Calculations on cubic Y₂RhPd(110) (No. 225) (9.7 Å film) with LDA (remark: doubtful: it includes the strain energy of another functional's geometry) yield a specific surface energy of 1.31 J/m².
With HSE06, we obtain for Sc9Hf6As2N10 (Cm) (close pair) a DOS within ~0.4 eV of EF of 0.265 states/eV per atom.
With PBEsol, we obtain for a neutral vacancy on the In sublattice (site 1 of 4) in monoclinic In₄Al₃Sb₇ (No. 8) (42-atom cell) (remark: doubtful: the moment doesn't fit the electron count, so bands are partly filled on this k-mesh) a calculated gap between the highest occupied and lowest unoccupied levels of 0.000 eV.
With r2SCAN, we obtain for cubic MgAu₂Sn (No. 225) an average volume per atom of 19.4 Å^3/atom.
With r2SCAN, we obtain for orthorhombic ScRh₄Ga₃ (No. 47) a DOS within ~0.4 eV of EF of 0.288 states/eV per atom.
With LAK, we obtain for cubic RhPSe(110) (No. 198) (8.2 Å film) (remark: doubtful: it includes the strain energy of another functional's geometry) a specific surface energy of 1.59 J/m².
Calculations on trigonal CsCaSbBr₆(11-20) (No. 149) (3.7 Å film) with optB88-vdW yield an ionization potential of 6.52 eV.
Calculations on cubic Cs₂ThCl₆(111) (No. 225) (12.3 Å film) with r2SCAN yield an ionization potential of 7.41 eV.
With PET-OMat-S (machine-learned potential), we obtain for a substitutional Eu impurity at the Ba site in tetragonal Ba₃Au₄Al₄ (No. 121) (1 in 9) a substitution energy E_sub of -0.20 eV.
With PET-OMAD-S (machine-learned potential), we obtain for hexagonal CaAuAs (No. 186) an average volume per atom of 21.8 Å^3/atom.
With r2SCAN, we obtain for rhombohedral InAsF₆(11-20) (No. 148) (15.2 Å film) a CBM depth below vacuum of 3.77 eV.
Calculations on rhombohedral Al₅P₄Sb (No. 160) with r2SCAN+D4 yield a calculated max. energy gap near EF of 0.232 eV and a calculated gap between the highest occupied and lowest unoccupied levels of 0.232 eV.
Calculations on Ca4Pt2Pd (R-3m) with r2SCAN yield an elastic modulus C33 of 84.69 GPa, an elastic modulus C44 of 30.72 GPa, an isotropic Poisson ratio (VRH) of 0.303, a polycrystalline P-wave velocity of 3.745 km/s, a S-wave velocity of the polycrystalline material of 1.990 km/s and an elastic-constant Debye temperature TD of 229.9 K.
With LDA, we obtain for rhombohedral GeSi₃C (No. 166) (remark: doubtful: it includes the strain energy of another functional's geometry) a formation enthalpy of 0.42 eV/atom.
With MVS, we obtain for orthorhombic Au₃Sb₂(010) (No. 55) (16.8 Å film) (remark: doubtful) a DOS within ~0.2 eV of EF of 0.353 states/eV per atom.
With HSE06@PBE, we obtain for monoclinic Ga₂AlP₃(100) (No. 5) (17.3 Å film) a calculated Eg of 1.84 eV.